DFT results

When the Zn–Zn complex (Zn_Al–Zn_Al) in alpha-Al2O3 in R-3c, #167 (charge 0, spin 1, about Ci symmetry, nucleus: Al with 6 O at 1.84 to 2.00 Å, 1.85 Å from the atom with the most spin, mean of 2 alike) is calculated with HSE06 (remark: HSE06, which gave the structure, may spread the hole too far; the isotropic part lacks core polarization), the isotropic ²⁷Al hyperfine coupling a is -10.2 MHz and the axial ²⁷Al hyperfine coupling b (A∥ = a + 2b) is 0.60 MHz.
We ran PBEsol on HSE06 geometries on a Sb-on-N substitution in AlN (charge +3, spin 3/2, about C3v symmetry, nucleus: Al with 4 N at 1.87 to 1.98 Å, 1 Sb at 2.54 Å and 3 Al at 2.55 Å, 2.54 Å from the atom with the most spin) (remark: the ground state is unsure; the isotropic part lacks core polarization) and found that its isotropic ²⁷Al hyperfine coupling a is -6.68 MHz and its axial ²⁷Al hyperfine coupling b (A∥ = a + 2b) is 1.09 MHz.